Relaxed structures from a DFT study of interstitial H near the interface of Al2O3 on Si(001)

They can include metastable forms and reference structures, such as a clean host or a free molecule. Learned potentials proposed many of the starting structures, and made any amorphous part.

A periodic cell (Al54H5O93Si104, charge -1), relaxed in r2SCAN:
256
Lattice="10.8885 0 0 0 10.8885 0 0.0498 0.3116 31.9149" pbc="T T T"
O 1.453 4.25 0.036
O 4.046 7.105 0.098
Si 8.378 2.586 0.544
Si 0.242 5.302 0.524
Si 5.114 5.93 0.525
Si 6.014 10.436 0.493
Si 7.746 8.771 0.634
Si 10.706 0.447 0.675
Si 2.57 3.197 0.687
Si 3.052 8.265 0.707
Si 6.876 1.347 1.836
Si 1.391 6.972 1.798
Si 6.814 6.982 1.833
Si 9.572 4.173 1.871
Si 9.504 9.706 1.876
Si 1.441 1.558 1.95
Si 4.113 4.351 1.972
Si 4.32 9.688 1.996
Si 5.525 2.853 3.143
Si 2.853 0.167 3.228
Si 8.214 5.601 3.157
Si 0.046 8.326 3.166
Si 8.218 0.147 3.341
Si 0.018 2.865 3.316
Si 2.718 5.672 3.302
Si 5.553 8.278 3.367
Si 6.865 4.229 4.539
Si 1.429 9.686 4.546
Si 4.167 1.554 4.589
Si 1.393 4.26 4.635
Si 9.569 6.971 4.554
Si 9.577 1.511 4.677
Si 4.116 6.97 4.667
Si 6.893 9.655 4.699
Si 5.503 5.575 5.944
Si 0.084 0.138 5.96
Si 5.503 0.177 5.977
Si 2.783 2.891 5.959
Si 8.205 2.904 5.973
Si 0.033 5.627 5.964
Si 8.259 8.298 6.007
Si 2.761 8.35 5.976
Si 1.428 1.515 7.325
Si 6.863 1.533 7.348
Si 4.144 4.241 7.321
Si 9.571 4.26 7.331
Si 6.859 6.939 7.329
Si 1.409 6.979 7.334
Si 4.128 9.705 7.33
Si 9.621 9.68 7.338
Si 2.771 0.156 8.701
Si 8.251 0.161 8.686
Si 0.048 2.879 8.676
Si 5.49 2.896 8.692
Si 2.789 5.609 8.675
Si 8.221 5.605 8.705
Si 0.069 8.336 8.709
Si 5.501 8.334 8.673
Si 4.137 1.52 10.033
Si 1.415 4.244 10.025
Si 4.146 6.976 10.046
Si 9.578 6.992 10.05
Si 6.886 9.683 10.04
Si 9.59 1.523 10.078
Si 6.861 4.245 10.057
Si 1.412 9.69 10.086
Si 5.541 0.194 11.368
Si 2.756 2.857 11.377
Si 8.194 2.874 11.428
Si 0.056 5.626 11.37
Si 5.546 5.651 11.406
Si 2.778 8.317 11.42
Si 8.23 8.332 11.444
Si 0.047 0.152 11.466
Si 4.171 4.223 12.641
Si 9.553 4.301 12.711
Si 4.198 9.707 12.681
Si 1.423 1.518 12.81
Si 6.851 1.512 12.832
Si 1.389 6.955 12.778
Si 6.905 6.978 12.851
Si 9.545 9.699 12.855
Si 2.821 5.522 13.986
Si 2.901 0.144 14.086
Si 5.466 2.945 14.106
Si 10.848 2.932 14.055
Si 5.544 8.439 14.111
Si 8.275 5.581 14.228
Si 10.908 8.301 14.186
Si 8.165 0.152 14.27
Si 4.156 6.958 15.236
Si 1.443 4.191 15.351
Si 1.504 9.673 15.4
Si 4.186 1.579 15.506
Si 9.508 1.651 15.53
Si 6.848 4.192 15.547
Si 9.58 6.963 15.681
Si 6.746 9.756 15.713
Si 0.504 0.618 16.396
Si 2.209 2.295 16.542
Si 5.695 5.91 16.64
Si 2.662 8.047 16.636
Si 0.465 5.766 16.75
Si 7.944 8.147 17.011
H 4.099 10.357 17.036
Si 5.342 0.307 17.096
Si 7.915 2.654 17.064
O 1.508 6.978 17.16
O 6.829 6.945 17.283
O 6.97 1.332 17.523
H 0.204 0.351 17.836
H 4.9 5.369 17.759
O 3.592 8.411 17.871
O 2.209 2.341 18.217
O 0.407 4.993 18.199
O 8.502 8.767 18.395
O 8.295 3.339 18.464
O 5.221 0.465 18.833
Al 1.079 3.601 19.228
Al 1.627 0.823 19.257
O 1.523 9.991 19.279
Al 7 0.901 19.358
Al 3.733 8.197 19.544
O 8.787 0.613 19.603
O 2.512 4.661 19.577
O 0.365 2.03 19.686
Al 1.159 6.027 19.745
O 5.453 7.593 19.679
O 5.427 4.687 19.834
O 7.939 5.594 19.869
Al 8.652 9.656 19.924
Al 7.67 3.755 20.131
Al 6.281 6.13 20.078
O 10.686 7.191 20.073
O 2.238 7.436 20.101
O 6.629 2.293 20.347
Al 4.439 0.208 20.432
Al 0.861 8.761 20.361
O 6.931 10.177 20.354
O 2.876 1.026 20.519
Al 9.843 1.59 20.622
Al 3.912 4.408 20.566
O 0.306 4.656 20.58
Al 9.127 6.626 20.704
O 4.291 9.396 20.726
O 10.177 9.616 20.808
Al 6.047 8.737 20.973
O 8.083 8.093 21.093
O 9.103 3.132 21.175
O 4.142 3.015 21.624
O 6.15 6.553 21.834
O 5.228 0.725 21.95
O 3.433 5.471 22.014
O 10.614 0.923 22.053
Al 2.82 1.887 22.058
Al 5.871 2.489 22.058
O 6.951 4.038 22.083
Al 10.444 4.416 22.137
O 1.385 9.21 22.122
O 9.107 5.687 22.241
O 1.535 3.095 22.395
Al 10.651 10.028 22.518
Al 4.676 6.441 22.768
O 6.228 9.116 22.752
O 7.383 1.653 22.937
Al 8.22 8.426 22.887
Al 6.682 10.918 22.903
Al 8.338 3.104 22.985
Al 2.187 4.629 22.976
O 0.734 5.586 23.06
Al 7.236 5.56 23.11
O 10.01 8.293 23.182
O 2.188 0.877 23.343
O 3.997 7.943 23.267
O 8.362 10.197 23.262
Al 2.441 8.748 23.405
Al 0.437 1.801 23.511
O 10.082 3.162 23.462
Al 10.915 6.974 23.938
O 5.298 2.722 23.974
O 5.496 5.569 24.032
O 7.682 7.135 23.973
O 7.966 4.337 24.329
Al 4.999 9.16 24.276
O 10.764 10.806 24.254
O 2.998 4.122 24.442
O 5.748 10.809 24.509
O 1.479 7.819 24.573
Al 4.762 4.191 24.716
O 3.21 9.73 24.736
Al 9.147 10.471 24.841
Al 2.156 0.429 25.088
Al 5.088 1.408 25.085
O 1.049 2.043 25.308
O 10.271 6.155 25.363
Al 8.888 5.063 25.597
Al 7.418 7.672 25.648
O 3.46 1.557 25.704
O 5.73 8.282 25.655
O 8.572 9.038 25.72
Al 2.329 3.142 25.853
O 8.577 0.6 26.196
Al 2.024 8.437 26.184
O 1.448 10.214 26.439
O 4.51 4.332 26.496
O 7.742 6.099 26.458
O 5.887 2.003 26.566
O 1.865 4.899 26.578
O 9.89 4.226 26.819
O 3.488 7.43 26.76
Al 0.299 5.749 26.915
Al 3.415 5.698 27.061
Al 7.37 1.367 27.175
O 0.821 7.523 27.184
Al 5.202 8.108 27.42
Al 8.244 9.75 27.374
O 2.751 2.88 27.731
Al 4.742 2.856 27.679
O 7.26 8.293 27.702
Al 0.421 10.864 27.736
Al 9.685 2.978 27.992
O 9.954 9.724 27.973
O 7.974 2.65 28.171
Al 7.63 6.593 28.179
O 7.067 10.89 28.224
O 10.627 1.521 28.334
O 5.667 6.537 28.264
O 4.693 9.423 28.383
O 9.451 6.894 28.539
Al 10.665 8.132 28.486
O 0.527 5.237 28.688
O 4.443 1.35 28.782
Al 1.917 4.196 28.841
O 3.333 5.274 28.846
O 1.808 10.941 28.93
Al 2.714 1.541 28.95
O 5.616 3.77 28.959
Al 5.467 10.751 29.12
O 7.973 5.227 29.298
Al 5.016 5.394 29.415
Al 7.3 3.636 29.526
Al 9.826 5.413 29.618
O 9.914 3.516 29.681
O 1.655 2.7 29.884
O 0.586 8.574 29.895
Al 10.863 2.08 30.175
Al 1.414 9.944 30.372
O 5.717 10.919 30.839
O 0.405 0.433 31.026
O 5.539 5.56 31.032
O 7.546 3.16 31.15
O 10.295 6.02 31.169
H 8.212 8.71 31.162
H 3.434 2.886 31.52
O 2.641 9.633 31.495
O 9.798 1.993 31.879

A periodic cell (Al54H5O93Si104, charge -1), relaxed in r2SCAN:
256
Lattice="10.8885 0 0 0 10.8885 0 0.0498 0.3116 31.9149" pbc="T T T"
O 1.454 4.247 0.035
O 4.046 7.1 0.099
Si 8.377 2.587 0.544
Si 0.244 5.302 0.525
Si 5.116 5.926 0.528
Si 6.014 10.437 0.492
Si 7.746 8.77 0.633
Si 10.707 0.449 0.675
Si 2.57 3.195 0.69
Si 3.053 8.261 0.709
Si 6.877 1.344 1.837
Si 1.393 6.968 1.802
Si 6.816 6.978 1.833
Si 9.573 4.171 1.872
Si 9.507 9.703 1.874
Si 1.441 1.556 1.954
Si 4.115 4.346 1.975
Si 4.321 9.684 1.996
Si 5.525 2.846 3.149
Si 2.852 0.161 3.231
Si 8.215 5.596 3.16
Si 0.045 8.321 3.169
Si 8.221 0.143 3.341
Si 0.017 2.862 3.319
Si 2.72 5.666 3.307
Si 5.554 8.273 3.367
Si 6.867 4.222 4.543
Si 1.429 9.679 4.55
Si 4.167 1.544 4.596
Si 1.395 4.253 4.639
Si 9.569 6.963 4.56
Si 9.579 1.506 4.681
Si 4.119 6.964 4.671
Si 6.895 9.648 4.698
Si 5.505 5.566 5.949
Si 0.085 0.131 5.965
Si 5.505 0.162 5.983
Si 2.782 2.881 5.965
Si 8.206 2.895 5.979
Si 0.033 5.618 5.97
Si 2.762 8.343 5.979
Si 8.257 8.291 6.01
Si 1.428 1.504 7.334
Si 4.146 4.23 7.324
Si 9.573 4.25 7.341
Si 6.862 6.929 7.335
Si 1.412 6.969 7.338
Si 4.129 9.691 7.341
Si 9.621 9.671 7.342
Si 6.864 1.52 7.351
Si 2.775 0.146 8.711
Si 8.25 0.148 8.692
Si 0.045 2.864 8.689
Si 5.492 2.883 8.694
Si 2.791 5.595 8.681
Si 8.225 5.598 8.714
Si 0.073 8.328 8.71
Si 5.497 8.311 8.684
Si 4.142 1.513 10.045
Si 1.419 4.231 10.033
Si 6.881 9.667 10.04
Si 9.587 1.506 10.093
Si 6.866 4.227 10.058
Si 4.147 6.945 10.067
Si 9.589 6.987 10.057
Si 1.413 9.679 10.091
Si 5.55 0.184 11.373
Si 2.76 2.851 11.393
Si 8.18 2.853 11.44
Si 0.065 5.614 11.38
Si 5.55 5.606 11.427
Si 2.772 8.296 11.426
Si 8.238 8.332 11.44
Si 0.041 0.126 11.478
Si 4.175 4.188 12.698
Si 9.556 4.281 12.707
Si 4.203 9.686 12.669
Si 1.415 1.513 12.811
Si 1.396 6.935 12.804
Si 6.923 6.958 12.829
Si 6.883 1.457 12.855
Si 9.506 9.716 12.873
Si 2.851 5.528 14.042
Si 5.468 2.846 14.137
Si 10.848 2.929 14.068
Si 5.532 8.382 14.066
Si 2.873 10.986 14.066
Si 8.28 5.561 14.219
Si 10.858 8.278 14.162
Si 8.085 10.956 14.35
Si 4.181 6.975 15.301
Si 1.454 4.178 15.357
Si 1.433 9.662 15.354
Si 9.49 1.624 15.491
Si 6.845 4.16 15.515
Si 4.124 1.486 15.555
Si 9.591 6.927 15.693
Si 6.449 9.406 16.016
Si 0.469 0.604 16.396
Si 2.17 2.277 16.558
Si 2.644 8.133 16.628
Si 0.509 5.779 16.749
Si 5.708 5.832 16.661
H 5.433 8.588 16.822
Si 7.984 2.715 17.04
Si 5.597 0.447 17.119
Si 7.948 7.976 17.118
O 1.557 6.993 17.171
O 6.978 1.389 17.531
O 6.932 6.667 17.461
H 4.842 5.246 17.705
H 0.173 0.322 17.832
O 3.431 8.782 17.861
O 2.194 2.352 18.23
O 0.415 5.028 18.211
O 8.297 3.353 18.475
O 8.52 8.643 18.481
O 5.188 0.42 18.771
Al 1.079 3.627 19.23
Al 1.605 0.857 19.277
O 1.451 10.044 19.326
Al 7.019 0.89 19.413
Al 3.71 8.282 19.474
O 8.782 0.6 19.617
O 2.525 4.679 19.561
O 5.416 7.648 19.561
O 0.345 2.063 19.686
Al 1.17 6.051 19.737
O 5.457 4.706 19.808
O 7.948 5.617 19.881
Al 6.284 6.189 19.921
O 2.247 7.472 20.045
Al 8.64 9.627 19.953
Al 7.635 3.791 20.135
O 10.698 7.203 20.107
O 6.603 2.301 20.333
O 6.901 10.162 20.339
Al 4.437 0.205 20.428
Al 0.846 8.776 20.376
O 2.89 1.049 20.509
Al 3.931 4.435 20.542
Al 9.833 1.608 20.626
O 0.325 4.675 20.59
Al 9.125 6.652 20.708
O 4.278 9.398 20.734
O 10.157 9.618 20.842
Al 6.022 8.689 20.986
O 8.082 8.113 21.116
O 9.081 3.148 21.167
O 4.146 3.046 21.61
O 6.101 6.654 21.724
O 5.222 0.744 21.939
O 3.419 5.497 21.979
O 10.616 0.942 22.05
Al 2.834 1.906 22.054
Al 5.86 2.511 22.059
O 6.937 4.069 22.058
Al 10.44 4.446 22.136
O 1.38 9.214 22.131
O 9.098 5.708 22.243
O 1.544 3.108 22.393
Al 10.654 10.047 22.529
Al 4.664 6.477 22.71
O 6.218 9.145 22.756
O 7.371 1.678 22.919
Al 8.22 8.458 22.901
Al 6.671 10.938 22.909
Al 8.333 3.127 22.97
Al 2.187 4.652 22.955
O 0.732 5.608 23.06
Al 7.237 5.588 23.078
O 10.003 8.316 23.209
O 2.194 0.891 23.333
O 3.992 7.959 23.27
O 8.355 10.229 23.267
O 10.079 3.185 23.449
Al 2.439 8.765 23.412
Al 0.445 1.83 23.499
Al 10.916 6.993 23.946
O 5.294 2.746 23.963
O 5.5 5.587 23.952
O 7.657 7.156 23.957
O 7.956 4.36 24.31
Al 4.995 9.179 24.276
O 10.766 10.827 24.256
O 3.003 4.155 24.423
O 5.74 10.835 24.51
O 1.479 7.836 24.58
Al 4.766 4.229 24.691
O 3.209 9.752 24.737
Al 9.149 10.492 24.844
Al 2.154 0.45 25.083
Al 5.086 1.437 25.083
O 1.053 2.071 25.291
O 10.262 6.167 25.361
Al 8.88 5.071 25.589
Al 7.409 7.686 25.642
O 3.458 1.584 25.697
O 5.724 8.298 25.654
O 8.562 9.055 25.71
Al 2.332 3.172 25.839
O 8.575 0.619 26.194
Al 2.021 8.456 26.19
O 7.733 6.11 26.448
O 1.447 10.234 26.438
O 4.514 4.363 26.475
O 5.89 2.03 26.559
O 1.862 4.919 26.561
O 9.881 4.234 26.812
O 3.485 7.45 26.761
Al 0.293 5.761 26.911
Al 3.409 5.716 27.055
Al 7.367 1.383 27.175
O 0.816 7.536 27.181
Al 5.2 8.124 27.422
Al 8.239 9.764 27.369
O 2.757 2.904 27.724
Al 4.741 2.879 27.669
O 7.26 8.303 27.696
Al 0.42 10.874 27.741
Al 9.683 2.989 27.993
O 9.949 9.736 27.964
O 7.972 2.661 28.176
Al 7.628 6.603 28.173
O 7.061 10.902 28.217
O 10.627 1.532 28.334
O 5.667 6.553 28.264
O 4.691 9.438 28.383
O 9.45 6.902 28.532
Al 10.659 8.145 28.482
O 0.526 5.244 28.679
O 4.446 1.367 28.772
Al 1.918 4.209 28.846
O 3.331 5.291 28.838
Al 2.717 1.557 28.941
O 5.614 3.789 28.95
O 1.814 10.955 28.928
Al 5.464 10.766 29.12
O 7.973 5.237 29.294
Al 5.012 5.41 29.414
Al 7.295 3.65 29.529
Al 9.826 5.422 29.617
O 9.917 3.528 29.68
O 1.657 2.711 29.877
O 0.584 8.594 29.884
Al 10.865 2.09 30.178
Al 1.421 9.955 30.372
O 5.716 10.93 30.837
O 0.413 0.444 31.025
O 5.539 5.561 31.03
O 7.546 3.168 31.149
O 10.304 6.027 31.166
H 8.21 8.707 31.16
H 3.431 2.883 31.521
O 2.643 9.626 31.492
O 9.797 1.995 31.875

A periodic cell (Al54H5O93Si104, charge -1), relaxed in r2SCAN:
256
Lattice="10.8885 0 0 0 10.8885 0 0.0498 0.3116 31.9149" pbc="T T T"
O 1.45 4.249 0.025
O 4.039 7.099 0.095
Si 8.369 2.586 0.54
Si 0.237 5.301 0.518
Si 5.108 5.925 0.524
Si 6.007 10.436 0.486
Si 7.739 8.768 0.627
Si 10.698 0.445 0.672
Si 2.563 3.195 0.682
Si 3.046 8.261 0.703
Si 6.87 1.342 1.833
Si 1.386 6.967 1.796
Si 6.809 6.977 1.829
Si 1.436 1.554 1.945
Si 9.568 4.17 1.865
Si 9.498 9.7 1.871
Si 4.108 4.343 1.971
Si 4.316 9.683 1.99
Si 5.521 2.845 3.144
Si 2.848 0.162 3.224
Si 8.211 5.596 3.154
Si 0.04 8.32 3.164
Si 8.214 0.142 3.337
Si 0.014 2.862 3.311
Si 2.713 5.665 3.3
Si 5.549 8.274 3.363
Si 6.865 4.22 4.536
Si 1.427 9.678 4.542
Si 4.164 1.542 4.591
Si 1.391 4.253 4.635
Si 9.567 6.962 4.555
Si 9.576 1.504 4.671
Si 4.115 6.962 4.664
Si 6.89 9.648 4.697
Si 5.503 5.565 5.941
Si 0.084 0.132 5.955
Si 5.501 0.164 5.983
Si 2.781 2.882 5.959
Si 8.207 2.894 5.971
Si 0.031 5.618 5.968
Si 2.759 8.341 5.973
Si 8.257 8.291 6.006
Si 1.427 1.503 7.325
Si 6.865 1.524 7.346
Si 4.148 4.229 7.32
Si 9.573 4.245 7.335
Si 6.861 6.926 7.327
Si 1.411 6.969 7.336
Si 4.125 9.687 7.337
Si 9.625 9.673 7.332
Si 2.771 0.144 8.704
Si 8.258 0.153 8.68
Si 0.053 2.865 8.683
Si 5.495 2.886 8.694
Si 2.793 5.593 8.677
Si 8.221 5.593 8.704
Si 0.071 8.33 8.707
Si 5.499 8.308 8.679
Si 4.141 1.51 10.033
Si 1.428 4.228 10.031
Si 9.588 6.975 10.042
Si 6.894 9.667 10.023
Si 9.592 1.51 10.086
Si 6.867 4.233 10.064
Si 4.151 6.943 10.063
Si 1.408 9.684 10.091
Si 5.556 0.177 11.35
Si 2.76 2.833 11.392
Si 8.213 2.88 11.434
Si 0.058 5.604 11.367
Si 5.549 5.611 11.441
Si 2.776 8.3 11.416
Si 8.233 8.315 11.424
Si 0.051 0.15 11.482
Si 4.177 4.17 12.694
Si 9.605 4.261 12.731
Si 4.213 9.688 12.658
Si 6.873 1.49 12.812
Si 1.392 1.552 12.833
Si 1.395 6.931 12.774
Si 6.923 6.968 12.849
Si 9.53 9.68 12.84
Si 2.813 5.497 14.005
Si 2.885 11.011 14.022
Si 5.529 8.408 14.107
Si 10.736 2.816 14.154
Si 5.5 2.862 14.152
Si 8.316 5.575 14.203
Si 10.891 8.28 14.163
Si 8.127 10.998 14.253
Si 4.176 6.92 15.245
Si 1.387 4.174 15.306
Si 1.513 9.648 15.326
Si 4.129 1.484 15.532
Si 6.905 4.18 15.512
Si 9.603 6.951 15.69
Si 6.75 9.665 15.725
Si 9.379 1.218 15.908
Si 0.65 0.612 16.381
Si 2.223 2.348 16.543
Si 5.72 5.851 16.62
Si 2.709 8.097 16.59
Si 0.527 5.793 16.735
H 8.908 10.993 16.888
Si 7.951 8.083 17.043
Si 5.555 0.424 17.105
Si 7.946 2.701 17.078
O 1.588 7.002 17.146
O 6.848 6.863 17.319
O 6.83 1.463 17.571
H 4.917 5.278 17.72
H 0.464 0.279 17.833
O 3.594 8.707 17.784
O 2.205 2.389 18.218
O 0.436 5.039 18.195
O 8.476 8.694 18.443
O 8.248 3.353 18.507
O 5.142 0.324 18.747
Al 1.61 0.836 19.232
Al 1.073 3.615 19.219
O 1.569 9.998 19.34
Al 6.981 0.892 19.416
Al 3.699 8.291 19.452
O 8.747 0.615 19.617
O 2.506 4.671 19.588
O 5.41 7.636 19.591
O 0.339 2.042 19.658
Al 1.155 6.036 19.735
O 5.436 4.696 19.833
O 7.911 5.627 19.865
Al 8.627 9.643 19.934
Al 6.252 6.18 19.991
O 2.243 7.455 20.012
O 10.688 7.197 20.102
Al 7.584 3.788 20.151
O 6.548 2.29 20.343
Al 0.857 8.762 20.365
O 6.884 10.172 20.351
Al 4.403 11.081 20.427
O 2.876 1.07 20.489
Al 9.82 1.614 20.607
Al 3.909 4.429 20.564
O 0.285 4.66 20.566
Al 9.107 6.646 20.695
O 4.257 9.387 20.738
O 10.168 9.629 20.793
Al 6.003 8.705 20.982
O 8.073 8.118 21.101
O 9.053 3.141 21.166
O 4.119 3.045 21.637
O 6.097 6.632 21.766
O 5.19 0.73 21.943
O 10.596 0.94 22.034
Al 2.799 1.905 22.044
O 3.403 5.499 21.996
Al 5.829 2.498 22.073
O 6.914 4.06 22.061
Al 10.419 4.433 22.124
O 1.366 9.202 22.123
O 9.076 5.7 22.23
O 1.512 3.109 22.384
Al 10.638 10.044 22.503
Al 4.649 6.47 22.736
O 6.203 9.134 22.754
O 7.347 1.669 22.92
Al 8.201 8.45 22.891
Al 6.652 10.929 22.901
Al 8.314 3.117 22.967
Al 2.166 4.645 22.959
O 0.71 5.603 23.045
Al 7.22 5.581 23.085
O 9.988 8.312 23.184
O 2.169 0.889 23.326
O 3.976 7.956 23.277
O 8.339 10.222 23.254
O 10.058 3.176 23.446
Al 2.423 8.762 23.41
Al 0.418 1.818 23.495
Al 10.897 6.99 23.933
O 5.281 2.737 23.972
O 5.483 5.579 23.977
O 7.651 7.15 23.958
O 10.746 10.826 24.238
O 7.942 4.353 24.308
Al 4.978 9.176 24.277
O 2.984 4.14 24.422
O 5.727 10.828 24.509
O 1.46 7.832 24.574
Al 4.745 4.217 24.698
O 3.191 9.752 24.732
Al 9.132 10.488 24.831
Al 2.134 0.447 25.077
Al 5.067 1.425 25.086
O 1.032 2.063 25.29
O 10.248 6.163 25.351
Al 8.866 5.068 25.584
Al 7.397 7.682 25.642
O 3.438 1.576 25.697
O 5.709 8.292 25.652
O 8.55 9.052 25.703
Al 2.31 3.165 25.84
O 8.56 0.615 26.186
Al 2.001 8.449 26.186
O 7.721 6.105 26.446
O 1.425 10.228 26.43
O 4.492 4.353 26.479
O 1.845 4.918 26.549
O 5.871 2.022 26.561
O 9.868 4.231 26.807
O 3.468 7.445 26.759
Al 0.279 5.754 26.903
Al 3.388 5.71 27.054
Al 7.353 1.379 27.169
O 0.799 7.53 27.177
Al 5.184 8.118 27.418
Al 8.226 9.761 27.363
O 2.733 2.901 27.726
Al 4.723 2.873 27.67
O 7.248 8.299 27.689
Al 0.403 10.869 27.736
Al 9.67 2.986 27.988
O 9.934 9.731 27.963
O 7.959 2.658 28.17
Al 7.614 6.599 28.171
O 7.048 10.898 28.211
O 10.611 1.527 28.331
O 5.654 6.55 28.262
O 4.678 9.434 28.38
O 9.435 6.898 28.531
Al 10.644 8.139 28.479
O 0.513 5.237 28.674
O 4.427 1.362 28.77
O 3.315 5.286 28.839
Al 2.698 1.55 28.939
O 5.599 3.783 28.949
Al 1.903 4.203 28.858
O 1.797 10.947 28.922
Al 5.451 10.763 29.115
O 7.959 5.232 29.291
Al 4.999 5.406 29.411
Al 7.281 3.645 29.525
Al 9.812 5.418 29.613
O 9.904 3.523 29.676
O 1.641 2.702 29.883
O 0.572 8.585 29.881
Al 10.847 2.083 30.175
Al 1.408 9.948 30.367
O 5.708 10.928 30.832
O 0.398 0.435 31.021
O 5.528 5.557 31.026
O 7.536 3.163 31.145
O 10.295 6.023 31.16
H 8.202 8.703 31.155
H 3.426 2.885 31.512
O 2.634 9.624 31.486
O 9.789 1.992 31.871
